First-principles data

Rh (rhodium) [No. 225], cleavage fracture on a (111) plane decorated with Ir_Rh substitutional defects, Ir coverage 4.0 atoms nm⁻² or 1 per 4 primitive 1×1 cells, no net cell charge, cleavage through a 2.19 Å interlayer gap | RPBE on rescaled r2SCAN geometries (remark: not checked against measurements) | Griffith work of fracture after relaxation (both fracture surfaces together) 3.73 J m-2
Fe (iron) [No. 229], cleavage fracture on a (100) plane decorated with Al_Fe substitutional defects, Al coverage 3.22 atoms nm⁻² or 1 per 4 primitive 1×1 cells, no net cell charge, cleavage through a 1.39 Å interlayer gap | RPBE on rescaled PBEsol geometries (remark: not checked against measurements) | Griffith work of fracture after relaxation (both fracture surfaces together) 4.08 J m-2
C (carbon) [No. 227], (310) cleavage, cleaved through an atomic plane, its atoms divided between the two surfaces | HSE06 on r2SCAN geometries (remark: not checked against measurements) | relaxed cleavage energy (sum over both faces, 1×1 cell) 12.41 J m-2
ZrB2 (zirconium diboride) [No. 191], (11-20) cleavage, AlB2 structure, interlayer spacing of 1.58 Å at the cut, mixed Zr/B termination on both faces | PBEsol on rescaled r2SCAN geometries (remark: not checked against measurements) | relaxed cleavage energy (sum over both faces, 1×1 cell) 7.65 J m-2 | unrelaxed work of separation (both surfaces combined) 7.99 J m-2 | peak cohesive stress in unrelaxed cleavage, approximated by the stress at r2SCAN's peak-stress opening 58.6 GPa
TaN (tantalum nitride) [No. 225], (110) cleavage, N- and Ta-terminated fracture surfaces, with the atoms of one atomic plane partitioned between them | RPBE on rescaled r2SCAN geometries (remark: not checked against measurements; in r2SCAN the structure is unstable, or nearly so, even before it's strained; may depend on the slab's thickness; the clean faces are a reconstruction, which may need heat to form; the slab may have begun to change phase, so it may depend on the thickness; the slab has begun to turn into another phase) | relaxed cleavage energy (sum over both faces, 1×1 cell) 1.598 J m-2
Nb (niobium) [No. 229], (111) cleavage, split where the atomic layer spacing is 0.95 Å | r2SCAN meta-GGA (remark: not checked against measurements; r2SCAN probably overstates the clean faces' magnetism) | relaxed cleavage energy (sum over both faces, 1×1 cell) 5.02 J m-2 | unrelaxed work of separation (both surfaces combined) 5.58 J m-2 | ideal cleavage strength (rigid separation) 30.1 GPa | critical opening δc at peak cohesive stress 0.87 Å | unrelaxed work of separation per bond broken 0.55 eV
GaAs [F-43m], cleavage on the (111) plane, cut between atomic planes 2.46 Å apart, with Ga outermost on one side and As on the other | PBEsol on rescaled r2SCAN geometries (remark: not checked against measurements; may depend on the slab's thickness) | relaxed cleavage energy (sum over both faces, 1×1 cell) 2.59 J m-2 | unrelaxed work of separation (both surfaces combined) 2.62 J m-2
RuTi [No. 221], (100) cleavage, stepped cut, 3.07 × 6.13 Å cell | r2SCAN meta-GGA (remark: not checked against measurements; r2SCAN probably overstates the clean faces' magnetism) | ideal work of separation to form two relaxed surfaces in the most favorable configuration found with r2SCAN 6.03 J m-2